Calculated properties

| Formula | System | Functional | Remark | Result |
|---|---|---|---|---|
| bare Ru(0001) | C atom (in C14H17Ru; bonded to 2 H and 2 C; one of 2 alike) of the adsorbed product of the step Ru(EtCp)2 → C14H17Ru* + H* (Ru(EtCp)2 dissociates at a C-H bond of an ethyl's CH3), coverage 0.99 per nm² | PBEsol ΔSCF on r2SCAN+rVV10 geometries | not checked against measurements; the product may have lower forms; the hole is probably overscreened in this small cell; a charge-transfer final state, so the main line may lie higher | core-level C 1s binding-energy shift (relative to C bonded to 2 H and 2 C in gaseous Ru(EtCp)2, after adding the adsorbate-free surface's work function) 0.83 eV |
| dried amorphous SiO2 surface with strained, exposed Si and a free OH density of 1.4 nm⁻² | C atom (bonded to 2 H and 2 C) of intact adsorbed Si(nPr)(OMe)3, adsorption density 0.69 nm⁻² | HSE06 ΔSCF on r2SCAN+rVV10 geometries | not checked against measurements; one small patch, and a learned potential made the glass; the surface is metastable, as it has a lower form | core-level C 1s binding-energy shift (relative to C bonded to 2 H and 2 C in gaseous Si(nPr)(OMe)3) 0.72 eV |
| Ir(111) surface with a 1/4 ML (2×2) oxygen overlayer in fcc hollow sites | C atom (bonded to O and Mo; one of 4 alike) of intact adsorbed Mo(CO)6, adsorption density 0.98 nm⁻² | RPBE ΔSCF on r2SCAN+rVV10 geometries | not checked against measurements; partly dissociated, with a bond stretched by over 18%; at best metastable, as a reacted form is lower; a bond of the surface opens | C 1s core-level shift (work function of the adsorbate-free surface added) with respect to C bound to O and Mo in gaseous molybdenum hexacarbonyl -1.67 eV |
| unpassivated silicon (100) in the p(2×2) tilted-dimer structure | C atom (bonded to 3 H and N; one of 8 alike) of intact adsorbed Sn(NMe2)4, adsorption density 0.85 nm⁻² | r2SCAN ΔSCF on r2SCAN+rVV10 geometries | not checked against measurements; at best metastable, as a reacted form is lower | C 1s core-level shift relative to C bonded to 3 H and N in gas-phase Sn(NMe2)4 -0.72 eV; initial-state component of the C 1s chemical shift with respect to C with one N and 3 H neighbours in tetrakis(dimethylamido)tin(IV) vapour 1.25 eV; final-state (screening) part of the C 1s shift (relative to C bonded to 3 H and N in gaseous Sn(NMe2)4) -1.97 eV |
| bare, unpassivated (10-10) AlN | C atom (bonded to O, and to Al of the surface) of intact adsorbed CO, adsorption density 1.08 nm⁻² | r2SCAN ΔSCF on r2SCAN+rVV10 geometries | not checked against measurements; less sure, as electrons probably drifted into a level that the hole pulls down | C 1s core-level shift with respect to O-bound C in gaseous CO -3.46 eV; final-state relaxation contribution to the C 1s chemical shift from carbon bonded to oxygen in the free CO molecule -4.51 eV |
| bare α-Al2O3(0001) | C atom (bonded to 3 H and C; 2.7 Å above the adsorbate-free surface's top heavy atom) of intact adsorbed Ru(EtCp)2, coverage 0.73 per nm² | r2SCAN ΔSCF on r2SCAN+rVV10 geometries | not checked against measurements | core-level C 1s binding-energy shift (relative to C bonded to 3 H and C in gaseous Ru(EtCp)2) 0.39 eV; initial-state part of the C 1s shift (relative to C bonded to 3 H and C in gaseous Ru(EtCp)2) 1.46 eV; final-state (screening) part of the C 1s shift (relative to C bonded to 3 H and C in gaseous Ru(EtCp)2) -1.07 eV |
| bare Co(0001) surface | C atom (in C4H9S; bonded to 3 H and C) of reacted BuSH (split into C4H9S (on Co) and H (on Co)), adsorption density 1.19 nm⁻² | RPBE ΔSCF on r2SCAN+rVV10 geometries | not checked against measurements; other products may be lower; the hole is probably overscreened in this small cell | core-level C 1s binding-energy shift (relative to C bonded to 3 H and C in gaseous BuSH, after adding the adsorbate-free surface's work function) -1.22 eV |
| bare Mo(110) | C atom (in C2H5Zn; bonded to 3 H and C) of the adsorbed product of the step ZnEt2 → ZnEt* + Et*, coverage 0.89 per nm² | PBEsol ΔSCF on r2SCAN+rVV10 geometries | not checked against measurements; the product may have lower forms; a charge-transfer final state, so the main line may lie higher | C 1s binding energy shift relative to C bonded to 3 H and C in gas-phase diethylzinc, after adding the work function of the adsorbate-free surface -1.35 eV |
| β-Si3N4 (0001) with surface densities of 6.0 nm⁻² for OH and 6.0 nm⁻² for NH | C atom (in C8H25HfN4; bonded to 3 H and N; C-N 1.48 Å; one of 2 alike) of reacted Hf(NMe2)4 (turned into C8H25HfN4 (with H from the slab, on O)), adsorption density 0.67 nm⁻² | r2SCAN ΔSCF on r2SCAN+rVV10 geometries | not checked against measurements; the surface is metastable, as it has a lower form; other products may be lower | C 1s core-electron binding energy shift (ΔCEBE) relative to C coordinated by 3 H and one N in the free TDMAH molecule 0.58 eV; ΔBE_initial(C 1s) relative to C bound to 3 H and N in gas-phase TDMAHf 1.38 eV; C 1s final-state shift referenced to C bonded to 3 H and N in gaseous TDMAHf -0.80 eV |
| a-HfO2 functionalized with OH at 6.7 groups/nm² | C atom (bonded to 3 H and O) of intact adsorbed SiMe3(OMe), adsorption density 0.84 nm⁻² | r2SCAN ΔSCF on r2SCAN+rVV10 geometries | not checked against measurements; one small patch, and a learned potential made the glass | core-level C 1s binding-energy shift (relative to C bonded to 3 H and O in gaseous SiMe3(OMe)) -0.97 eV; initial-state part of the C 1s shift (relative to C bonded to 3 H and O in gaseous SiMe3(OMe)) 0.45 eV; final-state (screening) part of the C 1s shift (relative to C bonded to 3 H and O in gaseous SiMe3(OMe)) -1.42 eV |
| hydroxylated β-Ga2O3(010) at a terminal OH coverage of 5.8 nm⁻² and a bridging OH coverage of 5.8 nm⁻² | C atom (in C2H5S; bonded to 3 H and C) of the adsorbed product of the step OH* + EtSH → SEt* + H2O, adsorption density 0.73 nm⁻² | HSE06 ΔSCF on r2SCAN+rVV10 geometries | not checked against measurements; the product may have lower forms | ΔEB(C 1s) relative to C bonded to 3 H and C in C2H5SH(g) -1.04 eV |